{"formula": "BeHgS₂(112̄0) slab", "sg": "R3m", "case": "9.3 Å film", "xc": "HSE06", "calculated E_gap [eV]": 2.41}